Calculated properties

[DFT (r2SCAN)] Σ5 (310)[001] symmetric tilt GB in CsCl-type RuAl with Si on Al sites, solute coverage of 3.55 nm⁻²: shortest Si-Ru distance = 2.33 Å, shortest Si-Al distance = 2.78 Å, expansion normal to the boundary, relative to the clean one = -0.06 Å